DFT results

| crystal | space group | functional | remark | highest optical phonon frequency at Γ [cm⁻¹] |
|---|---|---|---|---|
| monoclinic Y4Ta3NbO16 | C2 | MACE-MPA-0 (machine-learned potential) | without LO-TO splitting | 771 |
| tetragonal Fe5Zn4Si | P4/mmm | PET-OMat-S (machine-learned potential) | without LO-TO splitting | 318 |